Simulation summary

DD-PBE0 on HSE06 geometries predicts that Ta replacing Ga (TaGa) in gallium monophosphide (GaP) (charge 0, spin 1, about Td symmetry, nucleus: P with 4 Ga at 2.35 to 2.36 Å, 5.96 Å from the atom with the most spin, mean of 12 alike) (remark: the isotropic part lacks core polarization) has an isotropic ³¹P hyperfine coupling constant of 6.07 MHz and a dipolar ³¹P hyperfine coupling T (A∥ = A_iso + 2T) of 0.77 MHz.
r2SCAN on HSE06 geometries predicts that a H–vacancy defect pair (Hᵢ–V_P) in indium monophosphide (InP) (charge +1, spin 1/2, about Cs symmetry, nucleus: P with 4 In at 2.56 Å, 6.54 Å from the atom with the most spin) (remark: this charge is never the stable one; the isotropic part lacks core polarization) has an isotropic ³¹P hyperfine coupling constant of 32.3 MHz and a dipolar ³¹P hyperfine coupling T (A∥ = A_iso + 2T) of 4.48 MHz.